Formula	Space group	Case	Theory	Remark	Defect formation enthalpy ΔH$_f$ [eV]
C$_6$MoSi$_2$W$_3$	P3m1, #156	neutral W monovacancy (VW) (site 2 of 3), 48-atom cell, chemical potentials of the pure elements	r²SCAN+SOC	doubtful: it includes the strain energy of another functional's geometry	2.08
Hf$_2$SSe$_5$Ta	-	neutral Hf monovacancy (VHf) (next to 2 S and 4 Se) in a sheet, 27-atom cell, chemical potentials of the pure elements	r²SCAN+D3(BJ)+SOC	doubtful: it includes the strain energy of another functional's geometry	5.37